DFT results

- TiK2F5 [Immm, #71]: hybrid DFT (HSE06) maximum local spin moment 0.785 μB
- TiNb5Ta2C6 [Amm2]: r²SCAN+SOC (remark: doubtful: it includes the strain energy of another functional's geometry) formation enthalpy -0.7 eV per atom
- diplatinum silicide [P31m, #157], Ta(Pt) (4-fold site), 1 of 18 replaced: DFT (PBEsol) near-Fermi-level density of states (DOS, window half-width ≈ 0.4 eV) 0.328 states/eV per atom
- Cr4WSc [F-43m, #216], neutral Cr(Sc), 24-atom supercell: DFT (r2SCAN) mean outward relaxation of the nearest neighbours around the defect -0.027 Å, maximum host-atom displacement Δr_max 0.035 Å
- Mo3CoNi2Si3 [Imm2], (010) surface, 6.1 Å film: MS-B86bl (remark: doubtful: it includes the strain energy of another functional's geometry) surface formation energy 2.0 J m⁻²
- Sn3InAu6 [Cmc21, #36]: hybrid DFT (HSE06) calculated band gap Eg 0.0 eV
- strontium yttrium oxide [Cmcm, #63]: TASK electron effective mass 0.73 mₑ
- rocksaline MoMgN2, (11-20)-oriented surface, slab thickness = 4.3 Å: MACE-MPA-0 (machine-learned potential) surface formation energy 2.0 J m⁻²